DFT results

Cu_Ni substitutional defect at the (101) twin boundary of MnP-type NiSi, 1.98 at/nm² of solute | r2SCAN + Landauer transport (remark: this method missed its lab check on pure metals' clean boundaries; a lower structure may exist; may not be converged) | change in specific resistance relative to the clean grain boundary -0.53 fΩ m² | resistance–area product (RA) 1.15 fΩ m² | average reflection probability R 41.7 % | area-normalised Landauer conductance, G/A 0.3638 ×10¹⁵ S/m²
Ta at the Σ = 9 (114)[1$\bar{1}$0] symmetric tilt grain boundary in bcc W, substituted for W, areal solute concentration 4.69 atoms/nm² | LAK + Landauer transport (remark: the same calculation in r2SCAN missed its lab check on pure metals' clean boundaries; may not be converged) | change in specific resistance relative to the clean grain boundary -0.1 fΩ m² | resistance–area product (RA) 1.44 fΩ m² | average reflection probability R 52.4 % | area-normalised Landauer conductance, G/A 0.3634 ×10¹⁵ S/m²
N solute at the Σ9 (114)[1$\bar{1}$0] STGB in fcc Rh, interstitial dopant, areal concentration 3.26×10¹⁸ m⁻² | r2SCAN + Landauer transport (remark: this method missed its lab check on pure metals' clean boundaries; may not be converged) | change in specific resistance relative to the clean grain boundary 0.163 fΩ m² | resistance–area product (RA) 0.573 fΩ m² | average reflection probability R 57.5 % | area-normalised Landauer conductance, G/A 1.005 ×10¹⁵ S/m²
Sc in fcc Cu (at the Σ5 (001) twist GB), substituted for Cu, areal solute concentration 3.13 atoms/nm² | r2SCAN + Landauer transport (remark: this method missed its lab check on pure metals' clean boundaries; may not be converged) | change in specific resistance relative to the clean grain boundary 0.227 fΩ m² | resistance–area product (RA) 0.385 fΩ m² | average reflection probability R 29.8 % | area-normalised Landauer conductance, G/A 0.7757 ×10¹⁵ S/m²
hydrogen at the Σ3 (111) coherent twin boundary with a [1$\bar{1}$0] tilt axis in fcc iridium, interstitial dopant, areal concentration 1.3×10¹⁸ m⁻² | r2SCAN + Landauer transport (remark: this method missed its lab check on pure metals' clean boundaries; the solute hardly binds there; the solute's site lies off the boundary plane; may not be converged) | change in specific resistance relative to the clean grain boundary 0.0043 fΩ m² | resistance–area product (RA) 0.102 fΩ m² | average reflection probability R 16.2 % | area-normalised Landauer conductance, G/A 1.587 ×10¹⁵ S/m²
Ru at the Σ11(332)[1$\bar{1}$0] STGB in bcc Mo, substituted for Mo, areal solute concentration 1.07 atoms/nm² | LAK + Landauer transport (remark: the same calculation in r2SCAN missed its lab check on pure metals' clean boundaries; may not be converged) | change in specific resistance relative to the clean grain boundary -0.038 fΩ m² | resistance–area product (RA) 0.919 fΩ m² | average reflection probability R 51.5 % | area-normalised Landauer conductance, G/A 0.5607 ×10¹⁵ S/m²
Σ9 (221)[1$\bar{1}$0] symmetric tilt grain boundary in fluorite CoSi$_2$ with Cu at the Co site, 2.36 at/nm² of solute | PBEsol + Landauer transport (remark: the same calculation in r2SCAN missed its lab check on pure metals' clean boundaries; may not be converged) | change in specific resistance relative to the clean grain boundary 0.060 fΩ m² | resistance–area product (RA) 1.96 fΩ m² | average reflection probability R 61.6 % | area-normalised Landauer conductance, G/A 0.3148 ×10¹⁵ S/m²